Sr2SbI (R-3m) was studied in hybrid DFT (HSE06), where its computed smallest direct band-gap energy Eg,dir equals 2.01 eV.
Sr2SbCl (R-3m) was studied in r²SCAN+rVV10, where its modulus of elasticity in shear equals 15 GPa and its modulus of elasticity in tension equals 38 GPa.
Within DFT (r2SCAN), ZrMn4Si2 (P42/mnm) is found to have a largest atomic magnetic moment of 2.83 Bohr magnetons, a saturation magnetic polarisation Js of 0.00 T, an absolute spin polarisation at the Fermi level of 0.0 % and an energy gain of the FM state over the most stable alternative spin configuration of -201.6 meV per magnetic atom.
Within r²SCAN+rVV10, Ba2SbI (R-3m) is found to have a modulus of elasticity in shear of 13.6 GPa and a modulus of elasticity in tension of 34 GPa.